{"compound": "InMgBa", "space_group": "Pnma", "method": "DFT (r2SCAN)", "average Bader volume of Ba [Å3]": 31.9, "average Bader volume of Mg [Å3]": 13.9, "average Bader volume of In [Å3]": 54.6}
{"compound": "PtCo2Te6", "space_group": "P-31m", "method": "r2SCAN+rVV10", "average Bader volume of Co [Å3]": 12.2, "average Bader volume of Pt [Å3]": 20.9, "average Bader volume of Te [Å3]": 27.4}